Q: What does transition-state theory on HSE06-D3(BJ)//r2SCAN+rVV10 with a CCSD(T) cluster correction give for the etch step (*Si)(*SiH)2Si• + CH2F2(g) → (*Si)(*SiH)2SiF + CH2F(g) (the dangling bond taking F from CH2F2) on Si(110), with one H on each top Si atom (1.25 nm² cell) (remark: this method missed its lab check on barriers; semilocal DFT tends to lower or remove radicals' barriers)?
A: The log10 reaction rate (s⁻¹ per free site, from gas, 1 Torr, 25 °C) is -18.5, the log10 reaction rate (s⁻¹ per free site, from gas, 1 Torr, 250 °C) is -9.3, the log10 reaction rate (s⁻¹ per free site, from gas, 1 Torr, 600 °C) is -4.1 and the log base 10 of the per-second reaction rate constant of the adsorbed species at 25 °C is -10.1.

Task: estimate the transition-state theory on RPBE//r2SCAN+rVV10 result for the reaction Al(CH3)3(g) → Al(CH3)2* + CH3* (dissociative adsorption; Al(CH3)2 goes to the As atom and CH3 to the Ga atom) at two bonded surface atoms (bare Ga and bare As) on bare GaAs(111)A-(2×2) (1.66 nm² simulation cell) (remark: r2SCAN+rVV10 missed its lab check on barriers).
Answer: base-10 logarithm of the per-site rate (s⁻¹, per free site) of barrier crossing from the gas at 1 Torr and 400 °C -4.6, base-10 logarithm of the per-site rate (s⁻¹, per free site) of barrier crossing from the gas at 1 Torr and 550 °C -3.9 and base-10 logarithm of the per-site rate (s⁻¹, per free site) of barrier crossing from the gas at 1 Torr and 700 °C -3.3

Q: What does transition-state theory on r2SCAN+rVV10 give for the etch step (*O)2SiF2 + HCl(g) → (*O)SiClF2 + *OH (HCl breaking the Si-O back bond; once the site has reacted with 1 HF) on α-cristobalite SiO$_2$(101) with 4.9 NH$_2$ per nm² (lateral cell size: 1.63 nm²) (remark: this method missed its lab check on barriers; the surface is metastable, as it has a lower form)?
A: The log10 reaction rate (s⁻¹ per free site, from gas, 1 Torr, 250 °C) is -7.2 and the log10 reaction rate (s⁻¹ per free site, from gas, 1 Torr, 600 °C) is -3.5.

Q: What does transition-state theory on HSE06-D3(BJ)//r2SCAN+rVV10 give for the etch step (*GeH)(*Si)2Si(OH) + HF(g) → (*GeH)(*Si)2SiF + H2O(g) (HF replacing OH) on Si$_{0.5}$Ge$_{0.5}$(100) surface with OH on the Si atom and H on the Ge atom of every dimer, on alternating sides of the dimer row (initial coordination shell of Si: O at 1.66 Å, two Si at 2.35 and 2.36 Å, Ge at 2.47 Å, rupture of the 1.66 Å bond, supercell area 1.22 nm²) (remark: r2SCAN+rVV10 missed its lab check on barriers; one random arrangement of the alloy)?
A: The log10 reaction rate (s⁻¹ per free site, from gas, 1 Torr, 250 °C) is -3.6, the log10 reaction rate (s⁻¹ per free site, from gas, 1 Torr, 600 °C) is -1.3, the log base 10 of the per-second reaction rate constant of the adsorbed species at 25 °C is -8.1, the log base 10 of the per-second reaction rate constant of the adsorbed species at 250 °C is 0.5 and the log base 10 of the per-second reaction rate constant of the adsorbed species at 600 °C is 5.1.

Q: What does transition-state theory on r2SCAN+rVV10 give for the reaction Ge-H* + ZrCl4 → Ge-ZrCl3* + HCl (ligand exchange on a hydrogen-ended surface) on 2×1-reconstructed Ge(100) with each dimer atom terminated by one H (1.28 nm² simulation cell) (remark: not checked against measurements; the products lie above the transition state)?
A: The base-10 logarithm of the per-site rate (s⁻¹, per free site) of barrier crossing from the gas at 1 Torr and 100 °C is -10.0, the base-10 logarithm of the per-site rate (s⁻¹, per free site) of barrier crossing from the gas at 1 Torr and 200 °C is -7.5, the base-10 logarithm of the per-site rate (s⁻¹, per free site) of barrier crossing from the gas at 1 Torr and 300 °C is -5.8, the base-10 logarithm of the per-site rate (s⁻¹, per free site) of barrier crossing from the gas at 1 Torr and 400 °C is -4.7, the log10[k(100 °C)/s⁻¹], starting from the adsorbed state is -5.5 and the log10[k(200 °C)/s⁻¹], starting from the adsorbed state is -1.5.

Q: What does transition-state theory on HSE06-D3(BJ)//r2SCAN+rVV10 give for the reaction N-H* + SnCl4 → N-SnCl3* + HCl (first ligand exchange) on NH$_2$/NH-terminated β-Si$_3$N$_4$(0001) (6.0 and 6.0 nm⁻², respectively) (computational cell spanning 1.50 nm^2) (remark: r2SCAN+rVV10 missed its lab check on barriers)?
A: The log10 reaction rate (s⁻¹ per free site, from the gas, 1 Torr, 300 °C) is 0.4, the log10 reaction rate (s⁻¹ per free site, from the gas, 1 Torr, 400 °C) is 0.4, the base-10 log of the elementary-step rate constant, in s⁻¹, from the adsorbed initial state at 100 °C is -4.3, the base-10 log of the elementary-step rate constant, in s⁻¹, from the adsorbed initial state at 200 °C is -0.9, the base-10 log of the elementary-step rate constant, in s⁻¹, from the adsorbed initial state at 300 °C is 1.3 and the base-10 log of the elementary-step rate constant, in s⁻¹, from the adsorbed initial state at 400 °C is 2.9.

Q: What does transition-state theory on RPBE//r2SCAN+rVV10 give for the ligand transfer O* + CCl4 → O-CCl3* + Cl*, which hands Cl to a top Y atom (originally bonded to 5 O) on pristine bixbyite Y$_2$O$_3$(111) surface (in-plane supercell area: 1.94 nm2) (remark: not checked against measurements; a lower path may exist; the ligand ends on another atom)?
A: The log10 of the rate per empty site in s⁻¹ for gas-phase reactant at 1 Torr crossing the barrier at 250 °C is -2.3 and the log10 of the rate per empty site in s⁻¹ for gas-phase reactant at 1 Torr crossing the barrier at 350 °C is -1.5.

Task: estimate the transition-state theory on HSE06-D3(BJ)//r2SCAN+rVV10 result for the reaction H(g) + H* → H2(g) (abstraction by a radical) at a surface N adatom on H-covered AlN(0001)-2×2 with N adatoms (1.00 nm² cell) (remark: r2SCAN+rVV10 missed its lab check on barriers).
Answer: base-10 logarithm of the per-site rate (s⁻¹, per free site) of barrier crossing from the gas at 1 Torr and 1100 °C 3.5, base-10 logarithm of the per-site rate (s⁻¹, per free site) of barrier crossing from the gas at 1 Torr and 1350 °C 3.9 and base-10 logarithm of the per-site rate (s⁻¹, per free site) of barrier crossing from the gas at 1 Torr and 1600 °C 4.2

Q: What does transition-state theory on rev-vdW-DF2//r2SCAN+rVV10 give for the etch step CH3F(g) → CH3 (on 3 Ti) + F (on 3 Ti) (CH3F breaking its C-F bond) on Ti-terminated TiN(111) slab, bare (in-plane supercell area: 0.93 nm2) (remark: not checked against measurements; its electronic state is in doubt; r2SCAN+rVV10's magnetism here may be an artefact)?
A: The log10 of the rate per empty site in s⁻¹ for gas-phase reactant at 1 Torr crossing the barrier at 600 °C is 4.8, the log10 of the kinetic constant in s⁻¹ for the adsorbed molecule passing over the barrier at 25 °C is 11.0 and the log10 of the kinetic constant in s⁻¹ for the adsorbed molecule passing over the barrier at 250 °C is 11.9.

Q: What does transition-state theory on rev-vdW-DF2//r2SCAN+rVV10 give for the ligand transfer F* + Zn(C2H5)2 → C2H5* + ZnF(C2H5), which hands C2H5 to a top Al atom (originally bonded to 2 O and 2 F) on fluorinated α-Al$_2$O$_3$(0001) with 10.2×10¹⁴ F/cm² (in-plane supercell area: 1.37 nm2) (remark: r2SCAN+rVV10 missed its lab check on barriers; the products lie above the transition state; the starting site has a lower form)?
A: The log10 of the rate per empty site in s⁻¹ for gas-phase reactant at 1 Torr crossing the barrier at 150 °C is 4.6, the log10 of the rate per empty site in s⁻¹ for gas-phase reactant at 1 Torr crossing the barrier at 250 °C is 3.7 and the log10 of the rate per empty site in s⁻¹ for gas-phase reactant at 1 Torr crossing the barrier at 350 °C is 3.2.

Task: estimate the transition-state theory on r2SCAN+rVV10 result for the reaction N2H4(g) + C2H5* → N2H3* + C2H6(g) (exchange with a surface group; the molecule's H atom bonds to the surface group's C atom, and the rest of the molecule stays on the surface) at a surface Ga atom on otherwise adsorbate-free GaN(10$\bar{1}$0) surface (H adsorbed on a neighbouring N atom, 1.32 nm² slab cell) (remark: not checked against measurements).
Answer: base-10 logarithm of the per-site rate (s⁻¹, per free site) of barrier crossing from the gas at 1 Torr and 700 °C 2.1, base-10 logarithm of the per-site rate (s⁻¹, per free site) of barrier crossing from the gas at 1 Torr and 900 °C 2.1, base-10 logarithm of the per-site rate (s⁻¹, per free site) of barrier crossing from the gas at 1 Torr and 1100 °C 2.1, log10[k(700 °C)/s⁻¹], starting from the adsorbed state 3.6, log10[k(900 °C)/s⁻¹], starting from the adsorbed state 5.3 and log10[k(1100 °C)/s⁻¹], starting from the adsorbed state 6.6

Q: What does transition-state theory on HSE06-D3(BJ)//r2SCAN+rVV10 with a CCSD(T) cluster correction give for the reaction AlCH3(g) + H* → AlH(CH3)* (insertion in a surface bond) at a surface Si atom on H-covered 4H-SiC(11-20) (1.07 nm² cell) (remark: not checked against measurements)?
A: The log10 reaction rate (s⁻¹ per free site, from the gas, 1 Torr, 1100 °C) is 0.0, the log10 reaction rate (s⁻¹ per free site, from the gas, 1 Torr, 1350 °C) is 0.5, the log10 reaction rate (s⁻¹ per free site, from the gas, 1 Torr, 1600 °C) is 0.9, the base-10 log of the elementary-step rate constant, in s⁻¹, from the adsorbed initial state at 1100 °C is 7.2, the base-10 log of the elementary-step rate constant, in s⁻¹, from the adsorbed initial state at 1350 °C is 7.9 and the base-10 log of the elementary-step rate constant, in s⁻¹, from the adsorbed initial state at 1600 °C is 8.5.

Q: What does transition-state theory on HSE06-D3(BJ)//r2SCAN+rVV10 give for the reaction OH* + EtOH → OEt* + H2O (surface group's replacement) on hydroxylated anatase TiO$_2$(001) (4.7 terminal OH nm⁻²) (1.28 nm² simulation cell) (remark: not checked against measurements; the products lie above the transition state)?
A: The base-10 logarithm of the per-site rate (s⁻¹, per free site) of barrier crossing from the gas at 1 Torr and 100 °C is 4.5, the base-10 logarithm of the per-site rate (s⁻¹, per free site) of barrier crossing from the gas at 1 Torr and 200 °C is 3.7, the base-10 logarithm of the per-site rate (s⁻¹, per free site) of barrier crossing from the gas at 1 Torr and 300 °C is 3.2, the base-10 logarithm of the per-site rate (s⁻¹, per free site) of barrier crossing from the gas at 1 Torr and 400 °C is 2.9, the log10[k(100 °C)/s⁻¹], starting from the adsorbed state is 6.2 and the log10[k(200 °C)/s⁻¹], starting from the adsorbed state is 7.5.

Task: estimate the transition-state theory on ωB97M-V//r2SCAN+rVV10 result for the ligand transfer F* + HBr → Br* + HF, which hands Br to a top Hf atom (originally bonded to 6 F) on amorphous HfF4 (1.39 nm² cell) (remark: r2SCAN+rVV10 missed its lab check on barriers; one site of one small amorphous model; the products lie above the transition state).
Answer: log10 of the rate per empty site in s⁻¹ for gas-phase reactant at 1 Torr crossing the barrier at 150 °C 2.1, log10 of the rate per empty site in s⁻¹ for gas-phase reactant at 1 Torr crossing the barrier at 250 °C 2.1, log10 of the rate per empty site in s⁻¹ for gas-phase reactant at 1 Torr crossing the barrier at 350 °C 2.2, log10 of the kinetic constant in s⁻¹ for the adsorbed molecule passing over the barrier at 150 °C 7.9, log10 of the kinetic constant in s⁻¹ for the adsorbed molecule passing over the barrier at 250 °C 8.8 and log10 of the kinetic constant in s⁻¹ for the adsorbed molecule passing over the barrier at 350 °C 9.5

Task: estimate the transition-state theory on RPBE//r2SCAN+rVV10 result for the reaction AsH3(g) → AsH2* + H* (dissociative adsorption; AsH2 goes to the Al atom and H to the Sb atom) at two bonded surface atoms (bare Al and bare Sb) on clean AlSb (110) (1.61 nm² simulation cell) (remark: r2SCAN+rVV10 missed its lab check on barriers; a higher saddle may lie on the way).
Answer: base-10 logarithm of the per-site rate (s⁻¹, per free site) of barrier crossing from the gas at 1 Torr and 400 °C -2.3, base-10 logarithm of the per-site rate (s⁻¹, per free site) of barrier crossing from the gas at 1 Torr and 550 °C -1.4 and base-10 logarithm of the per-site rate (s⁻¹, per free site) of barrier crossing from the gas at 1 Torr and 700 °C -0.6

Q: What does transition-state theory on r2SCAN+rVV10 give for the reaction H2 → H* + H* (dissociative adsorption) on (2×1) oxygen-covered W(110) surface at half-monolayer coverage in threefold sites (1.13 nm² simulation cell) (remark: this method missed its lab check on barriers; a barrierless path may exist)?
A: The base-10 logarithm of the per-site rate (s⁻¹, per free site) of barrier crossing from the gas at 1 Torr and 100 °C is 4.2, the base-10 logarithm of the per-site rate (s⁻¹, per free site) of barrier crossing from the gas at 1 Torr and 200 °C is 4.3, the base-10 logarithm of the per-site rate (s⁻¹, per free site) of barrier crossing from the gas at 1 Torr and 300 °C is 4.4 and the base-10 logarithm of the per-site rate (s⁻¹, per free site) of barrier crossing from the gas at 1 Torr and 400 °C is 4.5.

Q: What does transition-state theory on HSE06-D3(BJ)//r2SCAN+rVV10 give for the reaction H2 → H* + H* (dissociative adsorption) on unpassivated monoclinic WO$_3$(001) surface (1.08 nm² simulation cell) (remark: r2SCAN+rVV10 missed its lab check on barriers)?
A: The base-10 logarithm of the per-site rate (s⁻¹, per free site) of barrier crossing from the gas at 1 Torr and 100 °C is -10.8, the base-10 logarithm of the per-site rate (s⁻¹, per free site) of barrier crossing from the gas at 1 Torr and 200 °C is -7.9, the base-10 logarithm of the per-site rate (s⁻¹, per free site) of barrier crossing from the gas at 1 Torr and 300 °C is -6.0 and the base-10 logarithm of the per-site rate (s⁻¹, per free site) of barrier crossing from the gas at 1 Torr and 400 °C is -4.7.

Q: What does transition-state theory on r2SCAN+rVV10 give for the reaction O-SnMe(NMe2)2* + H2O → O-SnMe(NMe2)(OH)* + HNMe2 (co-reactant's ligand exchange; following O-H* + SnMe(NMe2)3 → O-SnMe(NMe2)2* + HNMe2; the grafted Sn is bonded to one O of the surface) on hydroxylated (111) surface of bixbyite-type In$_2$O$_3$, bearing 3.4 bridging OH groups per square nanometre (1.78 nm² simulation cell) (remark: this method missed its lab check on barriers; the barrier may be largely the molecule's release from another site)?
A: The base-10 logarithm of the per-site rate (s⁻¹, per free site) of barrier crossing from the gas at 1 Torr and 200 °C is 5.0, the base-10 logarithm of the per-site rate (s⁻¹, per free site) of barrier crossing from the gas at 1 Torr and 300 °C is 4.4, the base-10 logarithm of the per-site rate (s⁻¹, per free site) of barrier crossing from the gas at 1 Torr and 400 °C is 3.9, the log10[k(100 °C)/s⁻¹], starting from the adsorbed state is 5.6, the log10[k(200 °C)/s⁻¹], starting from the adsorbed state is 7.2 and the log10[k(300 °C)/s⁻¹], starting from the adsorbed state is 8.2.

Task: estimate the transition-state theory on rev-vdW-DF2//r2SCAN+rVV10 result for the etch step SF6(g) → 2 F (each on 2 Hf) + SF4 (on 1 O), with the surface's O-Hf formed, and Hf-O parted (SF6 breaking its S-F bond) on HfO$_2$(001) (monoclinic phase, bare surface) (in-plane supercell area: 1.06 nm2) (remark: not checked against measurements; the surface is metastable, as it has a lower form).
Answer: log10 of the rate per empty site in s⁻¹ for gas-phase reactant at 1 Torr crossing the barrier at 25 °C -6.9, log10 of the rate per empty site in s⁻¹ for gas-phase reactant at 1 Torr crossing the barrier at 250 °C -2.4, log10 of the rate per empty site in s⁻¹ for gas-phase reactant at 1 Torr crossing the barrier at 600 °C 0.2, log10 of the kinetic constant in s⁻¹ for the adsorbed molecule passing over the barrier at 25 °C 0.5 and log10 of the kinetic constant in s⁻¹ for the adsorbed molecule passing over the barrier at 250 °C 6.2

Q: What does transition-state theory on r2SCAN+rVV10 give for the etch step CF4(g) → CF3 (on 1 Pt) + F (on 1 Pt) (CF4 breaking its C-F bond) on clean (111) surface of platinum (in-plane supercell area: 1.07 nm2) (remark: not checked against measurements; its electronic state is in doubt)?
A: The log10 of the rate per empty site in s⁻¹ for gas-phase reactant at 1 Torr crossing the barrier at 25 °C is -34.8, the log10 of the rate per empty site in s⁻¹ for gas-phase reactant at 1 Torr crossing the barrier at 250 °C is -18.0, the log10 of the rate per empty site in s⁻¹ for gas-phase reactant at 1 Torr crossing the barrier at 600 °C is -8.8, the log10 of the kinetic constant in s⁻¹ for the adsorbed molecule passing over the barrier at 25 °C is -28.9, the log10 of the kinetic constant in s⁻¹ for the adsorbed molecule passing over the barrier at 250 °C is -10.7 and the log10 of the kinetic constant in s⁻¹ for the adsorbed molecule passing over the barrier at 600 °C is -0.9.

Task: estimate the transition-state theory on r2SCAN+rVV10 result for the reaction H2O(g) → OH* + H* (dissociative adsorption) at the two atoms of one dimer (bare C and bare C) on otherwise H-covered diamond(001)-2×1 (1.01 nm² cell) (remark: this method missed its lab check on barriers).
Answer: base-10 logarithm of the per-site rate (s⁻¹, per free site) of barrier crossing from the gas at 1 Torr and 700 °C -0.8, base-10 logarithm of the per-site rate (s⁻¹, per free site) of barrier crossing from the gas at 1 Torr and 900 °C -0.2, base-10 logarithm of the per-site rate (s⁻¹, per free site) of barrier crossing from the gas at 1 Torr and 1100 °C 0.3 and log10[k(700 °C)/s⁻¹], starting from the adsorbed state 6.3

Task: estimate the transition-state theory on HSE06-D3(BJ)//r2SCAN+rVV10 result for the reaction CH4(g) → CH3* + H* (dissociative adsorption; CH3 goes to the In adatom and H to the N rest atom) at an adatom and the nearest rest atom (bare In and bare N) on clean InN(000$\bar{1}$) 2x2, In adatom model (1.30 nm² simulation cell) (remark: r2SCAN+rVV10 missed its lab check on barriers; a spin crossing wasn't calculated).
Answer: base-10 logarithm of the per-site rate (s⁻¹, per free site) of barrier crossing from the gas at 1 Torr and 400 °C 3.4, base-10 logarithm of the per-site rate (s⁻¹, per free site) of barrier crossing from the gas at 1 Torr and 550 °C 3.7, base-10 logarithm of the per-site rate (s⁻¹, per free site) of barrier crossing from the gas at 1 Torr and 700 °C 4.0, log10[k(400 °C)/s⁻¹], starting from the adsorbed state 9.8 and log10[k(550 °C)/s⁻¹], starting from the adsorbed state 10.4

Task: estimate the transition-state theory on r2SCAN+rVV10 result for the ligand transfer F* + Hacac → acac* + HF, which hands acac to a top Ba atom (originally bonded to 7 F) on (111) surface of BaF$_2$ (in-plane supercell area: 1.48 nm2) (remark: this method missed its lab check on barriers; a lower path may exist; the products lie above the transition state).
Answer: log10 of the rate per empty site in s⁻¹ for gas-phase reactant at 1 Torr crossing the barrier at 150 °C 0.9, log10 of the rate per empty site in s⁻¹ for gas-phase reactant at 1 Torr crossing the barrier at 250 °C 0.9, log10 of the rate per empty site in s⁻¹ for gas-phase reactant at 1 Torr crossing the barrier at 350 °C 1.0, log10 of the kinetic constant in s⁻¹ for the adsorbed molecule passing over the barrier at 150 °C 4.4, log10 of the kinetic constant in s⁻¹ for the adsorbed molecule passing over the barrier at 250 °C 6.2 and log10 of the kinetic constant in s⁻¹ for the adsorbed molecule passing over the barrier at 350 °C 7.4